DFT results

Compound  Space group  Method  Remark  Mixing enthalpy with respect to C2/m NbP2 and C2/m TaP2 [meV/atom]
TaNbP4  #2  r2SCAN meta-GGA  -  -0.718
TaNb3P8  #1  HSE06 hybrid DFT  doubtful: it includes the strain energy of another functional's geometry  -0.160